First-principles data

HfTiCSi(010) surface in Pmc2₁, orthorhombic, film 4.8 angstroms in thickness
functional: PET-MAD-S 1.6 (machine-learned potential)
surface energy: 2.13 J/m²

Mg₂SSe(112̄0) surface in R3m, rhombohedral, film 8.3 angstroms in thickness
functional: PBEsol+D3(BJ)
ionization energy: 6.20 eV

Ge₂SSe in P2₁/m, monoclinic
functional: rev-vdW-DF2
lattice constant a: 4.353 Å
lattice constant b: 3.790 Å
lattice constant c: 10.76 Å
density: 4.796 g/cm³
mean distance to the nearest neighbour: 2.495 Å
β of the conventional cell: 90.65 °

SnPt₂Te₆ in P3̄m1, trigonal, Sn(Pt)⁰, 36-atom host supercell
functional: DFT-PBE
density of states within about 0.4 eV of the Fermi level: 0.430 states/eV per atom

Na₆O₂BrCl in Fm3̄m, cubic
functional: DFT-PBEsol
density: 2.571 g/cm³
mean distance to the nearest neighbour: 2.445 Å
lattice constant a: 9.032 Å
mean distance from Cl to its 12 nearest neighbours: 3.193 Å
mean distance from Br to its 12 nearest neighbours: 3.193 Å

Hg₃S₂Te(112̄0) surface in P3m1, trigonal, film 4.4 angstroms in thickness
functional: DFT (r2SCAN)
mean distance to the nearest neighbour: 2.531 Å
distance between the film's outermost nuclei: 3.139 Å
shortest distance between two atoms: 2.475 Å

InGaO₃ in R3c, rhombohedral
functional: DFT-PBE
electron effective mass: 0.16 electron masses

ZrTiSi₂(010) surface in Pmc2₁, orthorhombic, film 5.2 angstroms in thickness
functional: SevenNet-l3i5 (machine-learned potential)
surface energy: 1.96 J/m²

Sn2S3Se in C2/m, sheet, 1 layer
functional: r²SCAN+D3(BJ)
ionization energy: 6.51 eV

AgCuAl2 in P4mm, (110) surface, 6.0 Å film
functional: EAM (force field)
surface energy: 1.13 J/m²

titanium aluminide(100) surface in P4/nmm, tetragonal, film 7.0 angstroms in thickness
functional: vdW-DF-cx
work function: 3.19 eV

rocksalt rubidium fluoride(001) surface in Fm3̄m, cubic, film 14.4 angstroms in thickness
functional: DFT-PBEsol
electron affinity: 0.73 eV

δ-tungsten mononitride in P6̄m2, hexagonal, S(N), 1/18 substitution
functional: DFT (LDA)
density of states within about 0.4 eV of the Fermi level: 0.498 states/eV per atom

TiTaNb₂N₄ in P3m1, trigonal, V(Ta)⁰, supercell size: 32 atoms, reference: pure elements
functional: DFT-PBEsol
formation energy: 3.74 eV

bismuth sulfide in R3̄m, rhombohedral, 2D sheet, 1-layer
functional: GLLB-SC
calculated smallest direct gap: 2.532 eV
lab value: Bi2S3 (Pnma): smallest direct gap = 1.7 eV (electrodeposited film)

InAsS₄ in P2/m, monoclinic, 2D sheet, 2-layer slab
functional: PBE+D3(BJ)
remark: doubtful
density of states within about 0.2 eV of the Fermi level: 0.252 states/eV per atom

pyrite-type magnesium ditelluride, I(Te), 1/16 substitution
functional: DFT-PBE
net spin moment of the cell: 0.991 μB
largest spin moment on one atom: 0.336 μB

MoAlSi in P3212, (0001) surface, 8.8 Å film
functional: DFT (r2SCAN)
remark: doubtful: it includes the strain energy of another functional's geometry
surface energy: 2.18 J/m²

Y₂Ni₂BiSb(112̄0) surface in R3m, rhombohedral, film 8.9 angstroms in thickness
functional: DFT (LDA)
remark: doubtful: it includes the strain energy of another functional's geometry
surface energy: 1.58 J/m²

chromium(III) chloride, 2D sheet
functional: HSEsol
calculated band gap: 4.07 eV

CsLaNF(112̄0) surface in R3m, rhombohedral, film 5.8 angstroms in thickness
functional: PBE0@PBE
calculated band gap: 2.10 eV

Sn₄CuAu₃ in P3̄m1, trigonal
functional: DFT-PBEsol
remark: doubtful: it includes the strain energy of another functional's geometry
energy of mixing from SnCu and SnAu in the P63/mmc structure: -7.561 meV/atom

bismuth selenoiodide in Pnma, orthorhombic
functional: MS2
electron effective mass: 0.31 electron masses

NbSiC2 in P63mc, (10-10) surface, 11.0 Å film
functional: DFT-PBE
remark: doubtful: it includes the strain energy of another functional's geometry
surface energy: 1.46 J/m²